DFT results

formula  space group  case  functional  adsorption energy of whole H2 in r2SCAN [eV]
BiTi$_8$O$_7$(010)  Cmmm, orthorhombic  -  DFT (r2SCAN)  -0.19
chalcopyrite magnesium silicon arsenide(102)  -  -  DFT (r2SCAN)  -0.11
Zn$_3$InGaO$_6$(11$\bar{2}$0)  R3m, rhombohedral  -  DFT (r2SCAN)  -0.12
YbMg2Bi2  P-3m1  (10-11) surface  DFT (r2SCAN)  -0.12
PbCu$_2$SiS$_4$(0001)  P3$_2$21, trigonal  -  DFT (r2SCAN)  -0.18
barium trimolybdate(100)  P2$_1$/c, monoclinic  -  DFT (r2SCAN)  -0.08
CaPbTe$_2$(10$\bar{1}$4)  R$\bar{3}$m, rhombohedral  -  DFT (r2SCAN)  -0.10
Cu$_2$CdGeTeSe$_3$(010)  Cm, monoclinic  -  DFT (r2SCAN)  -0.08
YHf$_3$N$_4$(01$\bar{1}$8)  R$\bar{3}$m, rhombohedral  -  DFT (r2SCAN)  -0.11
Mn5Sn3  P63/mcm  (0001) surface  DFT (r2SCAN)  -0.09
Nb$_5$Se$_2$S$_2$(001)  C2/m, monoclinic  -  DFT (r2SCAN)  -0.32
niobium diantimonide(010)  C2/m, monoclinic  -  DFT (r2SCAN)  -0.47